Within r2SCAN, hexagonal IrNiTi in P6₃/mmc is found to have a quadrupole coupling size (Ni) of 11.7 MHz and a highest NQR line (Ni) of 5.85 MHz. Within r2SCAN, Mo3NiPtN in P213 is found to have a quadrupole coupling size (Ni) of 4.08 MHz, a highest NQR line (Ni) of 2.04 MHz, a field gradient Vzz (N) of 0.33 ×10²¹ V/m², a field gradient's asymmetry (N) of 0.00, a quadrupole coupling size (N) of 0.164 MHz and a highest NQR line (N) of 0.123 MHz. Within r2SCAN, orthorhombic B₂Ru is found to have a quadrupole coupling size (B) of 0.611 MHz and a highest NQR line (B) of 0.330 MHz. Zr4CoCuP2 in Pm was studied in r2SCAN, where its quadrupole coupling size (Cu) equals 16.7 MHz and its highest NQR line (Cu) equals 8.82 MHz. Within r2SCAN, orthorhombic Mg₂N₄ReSr in Pmn2₁ is found to have a quadrupole coupling size (Mg) of 4.72 MHz, a highest NQR line (Mg) of 1.41 MHz, a field gradient Vzz (Re) of 11.2 ×10²¹ V/m², a field gradient's asymmetry (Re) of 0.27, a quadrupole coupling size (Re) of 524 MHz and a highest NQR line (Re) of 155 MHz. cubic Ba₂NpO₆Sc in Fm-3m was studied in r2SCAN+U, where its quadrupole coupling size (Sc) equals 0.811 MHz, its highest NQR line (Sc) equals 0.174 MHz, its field gradient Vzz (O) equals 0.52 ×10²¹ V/m², its field gradient's asymmetry (O) equals 0.82, its quadrupole coupling size (O) equals 0.323 MHz and its highest NQR line (O) equals 0.088 MHz. Within r2SCAN, K2HgO2 in I4/mmm is found to have a quadrupole coupling size (O) of 8.83 MHz and a highest NQR line (O) of 2.65 MHz. trigonal NbTa₄Ti in P-3m1 was studied in r2SCAN, where its quadrupole coupling size (Nb) equals 3.73 MHz and its highest NQR line (Nb) equals 0.622 MHz. triclinic C₉H₇CrNO₃ in P-1 was studied in r2SCAN+rVV10, where its quadrupole coupling size (Cr) equals 13.3 MHz and its highest NQR line (Cr) equals 6.66 MHz. monoclinic AlB₃F₂O₆Sr in P2₁/c was studied in r2SCAN, where its quadrupole coupling size (Al) equals 3.64 MHz and its highest NQR line (Al) equals 1.06 MHz. Within r2SCAN+U, monoclinic La₂NiO₆Rh in C2/m is found to have a quadrupole coupling size (Ni) of 0.897 MHz, a highest NQR line (Ni) of 0.461 MHz, a field gradient Vzz (Rh) of -17.0 ×10²¹ V/m² and a field gradient's asymmetry (Rh) of 0.02. Within r2SCAN, tetragonal BaK₂O₄Ru in I-4m2 is found to have a quadrupole coupling size (Ru) of 13.6 MHz, a highest NQR line (Ru) of 4.09 MHz, a field gradient Vzz (O) of -1.12 ×10²¹ V/m², a field gradient's asymmetry (O) of 0.56, a quadrupole coupling size (O) of 0.694 MHz and a highest NQR line (O) of 0.198 MHz. Within r2SCAN, tetragonal B₂Rh₂Y in I4/mmm is found to have a quadrupole coupling size (B) of 0.805 MHz and a highest NQR line (B) of 0.402 MHz. tetragonal Pt₉Sb₂Zr in P4/mmm was studied in r2SCAN, where its quadrupole coupling size (Sb) equals 22.3 MHz and its highest NQR line (Sb) equals 6.68 MHz. Within r2SCAN, tetragonal Ga₂MnV in P4/mmm is found to have a quadrupole coupling size (Mn) of 20.4 MHz, a highest NQR line (Mn) of 6.12 MHz, a field gradient Vzz (Ga) of -6.17 ×10²¹ V/m², a field gradient's asymmetry (Ga) of 0.65, a quadrupole coupling size (Ga) of 25.5 MHz and a highest NQR line (Ga) of 13.6 MHz. Within r2SCAN, cubic BiO₃Rb₃ in P2₁3 is found to have a quadrupole coupling size (O) of 5.30 MHz and a highest NQR line (O) of 1.58 MHz. Within r2SCAN+U+rVV10, trigonal Cl₉Cu₂Rb₃V in P-3m1 is found to have a quadrupole coupling size (V) of 9.16 MHz and a highest NQR line (V) of 1.96 MHz. hexagonal CuGaTi in P6₃/mmc was studied in r2SCAN, where its quadrupole coupling size (Cu) equals 9.73 MHz, its highest NQR line (Cu) equals 4.88 MHz, its field gradient Vzz (Ga) equals 8.81 ×10²¹ V/m², its field gradient's asymmetry (Ga) equals 0.01, its quadrupole coupling size (Ga) equals 36.4 MHz and its highest NQR line (Ga) equals 18.2 MHz. orthorhombic AlGeNi₄ in Pmc2₁ was studied in r2SCAN, where its quadrupole coupling size (Ge) equals 31.5 MHz and its highest NQR line (Ge) equals 5.24 MHz. Within r2SCAN, tetragonal HfInMgZr in P4/nmm is found to have a quadrupole coupling size (Hf) of 374 MHz, a highest NQR line (Hf) of 80.2 MHz, a field gradient Vzz (Zr) of -0.57 ×10²¹ V/m², a field gradient's asymmetry (Zr) of 0.00, a quadrupole coupling size (Zr) of 2.45 MHz and a highest NQR line (Zr) of 0.734 MHz. Within r2SCAN, monoclinic CaCsO₄P in P2₁/m is found to have a quadrupole coupling size (Ca) of 1.64 MHz, a highest NQR line (Ca) of 0.339 MHz, a field gradient Vzz (P) of -0.85 ×10²¹ V/m² and a field gradient's asymmetry (P) of 0.87. hexagonal Bi₂MoZr₆ in P-62m was studied in r2SCAN, where its quadrupole coupling size (Bi) equals 24.0 MHz and its highest NQR line (Bi) equals 4.00 MHz. Within r2SCAN, CoNi9Sb2 in P4/mmm is found to have a quadrupole coupling size (Sb) of 29.6 MHz and a highest NQR line (Sb) of 8.89 MHz. Within r2SCAN, double perovskite Ba₂DyO₆Re is found to have a quadrupole coupling size (O) of 1.31 MHz and a highest NQR line (O) of 0.391 MHz. K2TlCrI6 in R-3 was studied in r2SCAN+U+rVV10, where its quadrupole coupling size (I) equals 679 MHz and its highest NQR line (I) equals 204 MHz. monoclinic AuBiIn in C2/m was studied in r2SCAN+rVV10, where its quadrupole coupling size (Bi) equals 70.8 MHz and its highest NQR line (Bi) equals 11.8 MHz. Within r2SCAN, rhombohedral I₆IrK₂O₁₈ in R-3 is found to have a quadrupole coupling size (I) of 937 MHz and a highest NQR line (I) of 277 MHz. RbLuZnO3 in Cmcm was studied in r2SCAN, where its quadrupole coupling size (Lu) equals 1349 MHz, its highest NQR line (Lu) equals 261 MHz, its field gradient Vzz (Zn) equals -10.2 ×10²¹ V/m², its field gradient's asymmetry (Zn) equals 0.38, its quadrupole coupling size (Zn) equals 30.0 MHz and its highest NQR line (Zn) equals 8.75 MHz. Within r2SCAN, orthorhombic Ca₂GeN in Cmcm is found to have a quadrupole coupling size (N) of 0.474 MHz and a highest NQR line (N) of 0.419 MHz. tetragonal CoKNa₂O₄ in I-42m was studied in r2SCAN+U, where its quadrupole coupling size (Na) equals 4.03 MHz, its highest NQR line (Na) equals 2.02 MHz, its field gradient Vzz (Co) equals 0.081 ×10²¹ V/m², its field gradient's asymmetry (Co) equals 0.00, its quadrupole coupling size (Co) equals 0.822 MHz and its highest NQR line (Co) equals 0.176 MHz. Within r2SCAN+rVV10, tetragonal C₁₀H₆Br₄Cl₂CoN₂ in P-4b2 is found to have a quadrupole coupling size (N) of 3.33 MHz, a highest NQR line (N) of 2.65 MHz, a field gradient Vzz (Br) of 77.6 ×10²¹ V/m², a field gradient's asymmetry (Br) of 0.04, a quadrupole coupling size (Br) of 579 MHz and a highest NQR line (Br) of 290 MHz. Within r2SCAN+rVV10, C26H32N10NiS2 in P-1 is found to have a quadrupole coupling size (S) of 35.7 MHz and a highest NQR line (S) of 17.9 MHz.